First-principles data

| formula | system | functional | remark | thermochemical threshold at 0 K [eV] |
|---|---|---|---|---|
| gas-phase dissociative ionization e⁻ + ZnEt2(NH3) → ZnEt(NH3) + C2H5⁺ + 2 e⁻ | - | B2GP-PLYP-D3(BJ)//ωB97X-D3(BJ) | not checked against measurements | 10.91 |
| the gas-phase dissociative ionization e⁻ + Rh(NH2)(OAc)2 → Rh(OAc)2 + NH2⁺ + 2 e⁻ | - | r2SCAN-D4//ωB97X-D3(BJ) | not checked against measurements | 13.16 |
| ionizing electron–TiCl(OH) collision in the gas phase that yields the TiCl cation, a neutral OH fragment and 2 free electrons | - | PBE0-D3(BJ)//ωB97X-D3(BJ) | not checked against measurements | 12.17 |
| the gas-phase dissociative electron attachment e⁻ + HfF2Cl2 → HfF2Cl + Cl⁻ | - | B2GP-PLYP-D3(BJ)//ωB97X-D3(BJ) | not checked against measurements | 1.77 |
| gas-phase ion-pair formation e⁻ + c-C4HF7 → c-C4F7⁺ + H⁻ + e⁻ | parent molecule: heptafluorocyclobutane | PBE0-D3(BJ)//ωB97X-D3(BJ) | not checked against measurements | 13.61 |
| dissociative ionization of gaseous NbF by electron impact to form Nb⁺ + F + 2 e⁻ | - | B2GP-PLYP-D3(BJ)//ωB97X-D3(BJ) | not checked against measurements; an atom's spin-orbit lowering may be too small | 12.55 |
| F atom elimination from C₂H₃F upon gas-phase electron capture to leave the C₂H₃⁻ anion | parent molecule: fluoroethylene | B2GP-PLYP-D3(BJ)//ωB97X-D3(BJ) | not checked against measurements | 4.65 |
| gas-phase reaction e + CrOCl → CrCl + O⁺ + 2e | - | PBE0-D3(BJ)//ωB97X-D3(BJ) | not checked against measurements | 18.45 |
| the gas-phase dissociative electron attachment e⁻ + SnMe3I → SnMe3 + I⁻ | - | ωB97M-V//ωB97X-D3(BJ) | not checked against measurements | 0.07 |
| the gas-phase dissociative electron attachment e⁻ + SnMeI2 → SnMeI + I⁻ | - | ωB97M-V//ωB97X-D3(BJ) | not checked against measurements | -1.58 |
| gas-phase dissociative electron attachment e⁻ + InMe2(SiCl3) → InMe2⁻ + SiCl3 | - | PBE0-D3(BJ)//ωB97X-D3(BJ) | not checked against measurements | 1.58 |
| gas-phase dissociative ionization e⁻ + disilazane → SiH3NH + SiH3⁺ + 2 e⁻ | - | PBE0-D3(BJ)//ωB97X-D3(BJ) | not checked against measurements | 12.65 |